Computed values

DFT (PBEsol) gives Zr$_3$HfO$_8$ (space group Amm2) (under uniaxial strain of +0.5% in the [100] direction) a strain energy of 0.195 meV atom⁻¹ and a stress along the uniaxial loading direction (positive for tension) of 1.238 GPa.
DFT (PBE) predicts that a two-dimensional crystal of GaTe (using the GaSe cell parameters) has an IP of 4.49 eV.
DFT (PBEsol) predicts that Ga$_2$InSb$_3$ (space group P3m1) (remark: doubtful) has a Voigt–Reuss–Hill shear modulus of 23.00 GPa, an E$_{Hill}$ of 59.48 GPa, an elastic stiffness constant C$_{11}$ of 78.36 GPa, an elastic stiffness constant C$_{12}$ of 36.30 GPa, an elastic stiffness constant C$_{13}$ of 27.03 GPa and an elastic stiffness constant C$_{33}$ of 93.84 GPa.
PET-OMAD-S (machine-learned potential) gives Pb2ZrTiO6 (space group P4mm) (+1% biaxial strain in the (001) plane) a cell volume per atom of 13.5 Å³ per atom.
GFN1-xTB (tight binding) predicts that ZrSe2 (space group P-3m1) (at 3 GPa) (remark: doubtful: it relaxed to a cell whose proportions differ from the given one's by over 8%) has a mean density of states in a window of roughly ±0.2 eV centred on E$_F$ of 1.362 states/eV per atom and an average v$_F$ of 0.505 10⁵ m/s.
DFT (PBEsol) predicts that Cu$_5$Na$_3$O$_4$ (space group Cm) (biaxial ε$_∥$ = -2.4%, (001) plane) has a strain energy of 4.113 meV atom⁻¹.
DFT (PBEsol) predicts that TiV3O8 (space group P2/m) has a mean density of states in a window of roughly ±0.4 eV centred on E$_F$ of 0.473 states/eV per atom, a spin polarization near the Fermi level of 78.84 % and a largest single-site spin moment (m$_{max}$) of 1.113 Bohr magnetons.
DFT (PBE) gives ReK$_2$F$_4$Cl$_2$ (space group P4/mmm) (pressurized to 1.5 GPa) a cell volume per atom of 20.3 Å³ per atom.
LDA+U gives Ti$_2$SrB$_2$O$_7$ (space group R32) (under uniaxial strain of +1.5% in the [11$\bar{2}$0] direction) a largest single-site spin moment (m$_{max}$) of 0.950 Bohr magnetons.
DFT (PBEsol) gives Ni$_5$Gd (space group P6/mmm) a mean density of states in a window of roughly ±0.2 eV centred on E$_F$ of 1.110 states/eV per atom, a spin polarization near the Fermi level of -12.40 % and a largest single-site spin moment (m$_{max}$) of 6.869 Bohr magnetons.
DFT (PBE) gives EuCo2Al9 (space group P6/mmm) (at 15 GPa) a largest single-site spin moment (m$_{max}$) of 6.554 Bohr magnetons.
rVV10 predicts that GaB3N2P2 (space group Pmm2) (at 4 GPa) has a distance from P to its farthest first-shell neighbor of 2.043 Å and a ΔV/V of -9.092 %.
DFT-LDA predicts that SbPO5 (space group C2/c) (+3.6% shear strain between [010] and [100]) has a strain energy of 2.350 meV atom⁻¹ and a tangential stress of 1.745 GPa.
WC predicts that a two-dimensional crystal of BiSnSbSe$_4$ (remark: doubtful) has a conduction band minimum below the vacuum level of 5.07 eV.
SevenNet-0 (machine-learned potential) predicts that Zn$_2$CoTi (space group P4/mmm) has a min. optical phonon freq. at Γ (imag. as negative) of 162.7 cm⁻¹.
DFT (r2SCAN) gives GePb$_7$ (space group P$\bar{4}$3m) a cell volume per atom of 39.3 Å³ per atom.